Computed values

[r2SCAN+rVV10] ZnIn2SnP4 in I-42m, (103) surface: surface energy = 1.0 J/m²